[HSE06 on r²SCAN geometries] a-InGaZnO4 (cooling rate 270 K/ps), O atom (of a hydroxyl; neighbours In at 2.16 Å (which has 6 O), In at 2.25 Å (6 O), Zn at 2.26 Å (5 O), Zn at 2.45 Å (5 O); H at 0.969 Å; 0.97 Å from the defect) at interstitial H (charge +1; as a hydroxyl; nearest metals In at 2.5 Å, Zn at 2.5 Å, Zn at 2.7 Å, Zn at 2.7 Å and In at 2.7 Å) (remark: such values missed their lab check; a learned potential made the glass): C_Q(¹⁷O) = -5.96 MHz, electric-field-gradient (EFG) asymmetry η = 0.35
[HSE06 on r²SCAN geometries] non-crystalline In–Ga–Zn oxide with [In]:[Ga]:[Zn] = 3:1:2, O atom (bonded to 1 In, 1 Ga and 1 Zn; to 2 In, 1 Ga and 1 Zn without the defect; 2.42 Å from the defect) at an O vacancy (charge 0; the missing O was bonded to 2 In and 1 Ga; nearest metals In at 1.5 Å, In at 1.6 Å, Ga at 2.9 Å, Ga at 3.1 Å and In at 3.4 Å) (remark: such values missed their lab check; a learned potential made the glass; it may ionize in a larger cell; includes a lasting rearrangement of the glass): C_Q(¹⁷O) = 5.01 MHz
[r²SCAN with semicore states] amorphous In-Ga-Zn oxide (In:Ga:Zn = 3:1:1), O atom (bonded to 3 In and 1 Ga at 1.94 to 2.30 Å), defect-free, quenched sample 2 (remark: such values missed their lab check; a learned potential made the glass): C_Q(¹⁷O) = 2.13 MHz
[LAK on r²SCAN geometries] non-crystalline In–Ga–Zn oxide with [In]:[Ga]:[Zn] = 2:1:3, O atom (bonded to 2 In, 1 Ga and 1 Zn; 3.63 Å from the defect) at an O vacancy holding one H (charge -1; as H on metal; the missing O was bonded to 2 In and 2 Zn; nearest metals Zn at 1.9 Å, In at 1.9 Å, Zn at 2.3 Å, In at 2.6 Å and Zn at 3.7 Å) (remark: such values missed their lab check; a learned potential made the glass; it may ionize in a larger cell; metals trap two of the electrons, and in HSE06 such forms are almost never as stable as charge +1; the sign means little, as η is near 1): C_Q(¹⁷O) = -1.81 MHz
[HSE06 on r²SCAN geometries] non-crystalline In–Ga–Zn oxide with [In]:[Ga]:[Zn] = 2:1:1, O atom (bonded to 3 In and 1 Zn; 3.10 Å from the defect) at an O vacancy holding one H (charge +1; as H on metal; the missing O was bonded to 2 In, 1 Ga and 1 Zn; nearest metals In at 2.1 Å, Zn at 2.2 Å, In at 2.2 Å, Ga at 2.5 Å and Zn at 3.0 Å) (remark: such values missed their lab check; a learned potential made the glass; the sign means little, as η is near 1): C_Q(¹⁷O) = 2.10 MHz
[LAK on r²SCAN geometries] amorphous In-Zn oxide (In:Zn = 1:2), O atom (bonded to 3 In and 2 Zn; 2.98 Å from the defect) at interstitial H (charge -1; as a hydroxyl; nearest metals Zn at 2.4 Å, Zn at 2.5 Å, In at 2.6 Å, In at 2.6 Å and In at 2.8 Å) (remark: such values missed their lab check; a learned potential made the glass; it may ionize in a larger cell; metals trap two of the electrons, and in HSE06 such forms are almost never as stable as charge +1; includes a lasting rearrangement of the glass): C_Q(¹⁷O) = -1.90 MHz
[DFT-r2SCAN] non-crystalline In–Ga–Zn oxide with [In]:[Ga]:[Zn] = 5:1:3, O atom (bonded to 2 In and 2 Zn at 1.91 to 2.27 Å), undefected host, quenched structure no. 2 (remark: such values missed their lab check; a learned potential made the glass): C_Q(¹⁷O) = 2.04 MHz, electric-field-gradient (EFG) asymmetry η = 0.80
[LAK on r²SCAN geometries] amorphous gallium zinc oxide with an atomic Ga:Zn ratio of 2:1, O atom (bonded to 3 Ga; 3.30 Å from the defect) at an O vacancy (charge 0; the missing O was bonded to 3 Ga; nearest metals Ga at 1.4 Å, Ga at 1.6 Å, Ga at 2.3 Å, Zn at 3.2 Å and Ga at 3.3 Å) (remark: such values missed their lab check; a learned potential made the glass): C_Q(¹⁷O) = 4.09 MHz
[DFT-r2SCAN] non-crystalline In–Ga–Zn oxide with [In]:[Ga]:[Zn] = 4:2:3, O atom (bonded to 2 In and 1 Zn; 2.79 Å from the defect) at an O vacancy (charge +2; the missing O was bonded to 2 In and 2 Zn; nearest metals Zn at 2.3 Å, In at 2.5 Å, Zn at 2.6 Å, In at 3.1 Å and In at 3.3 Å) (remark: such values missed their lab check; a learned potential made the glass): C_Q(¹⁷O) = 6.12 MHz, electric-field-gradient (EFG) asymmetry η = 0.19
[DFT-r2SCAN] amorphous indium gallium oxide with an atomic In:Ga ratio of 1:1, O atom (of a hydroxyl; neighbours Ga at 1.87 Å (which has 4 O), Ga at 2.22 Å (4 O), In at 2.36 Å (6 O); H at 0.987 Å; 0.99 Å from the defect) at interstitial H (charge -1; as a hydroxyl; nearest metals Ga at 2.4 Å, Ga at 2.5 Å, In at 2.7 Å, In at 2.7 Å and Ga at 2.7 Å) (remark: such values missed their lab check; a learned potential made the glass; metals trap two of the electrons, and in HSE06 such forms are almost never as stable as charge +1; includes a lasting rearrangement of the glass): C_Q(¹⁷O) = -4.97 MHz, electric-field-gradient (EFG) asymmetry η = 0.34
[DFT-r2SCAN] non-crystalline In–Ga–Zn oxide with [In]:[Ga]:[Zn] = 1:1:4, O atom (bonded to 1 Ga and 2 Zn; 3.35 Å from the defect) at an O vacancy holding one H (charge +1; as H on metal; the missing O was bonded to 1 In and 3 Zn; nearest metals Zn at 1.7 Å, Zn at 1.9 Å, In at 2.2 Å, Zn at 2.5 Å and Ga at 3.6 Å) (remark: such values missed their lab check; a learned potential made the glass): C_Q(¹⁷O) = 4.82 MHz, electric-field-gradient (EFG) asymmetry η = 0.35
[LAK on r²SCAN geometries] amorphous In-Ga-Zn oxide (In:Ga:Zn = 2:2:1), O atom (bonded to 1 In, 1 Ga and 1 Zn; 3.48 Å from the defect) at interstitial H (charge -1; as a hydroxyl; nearest metals Zn at 2.5 Å, Ga at 2.5 Å, In at 2.8 Å, Zn at 2.8 Å and In at 3.0 Å) (remark: such values missed their lab check; a learned potential made the glass; metals trap two of the electrons, and in HSE06 such forms are almost never as stable as charge +1): C_Q(¹⁷O) = 5.07 MHz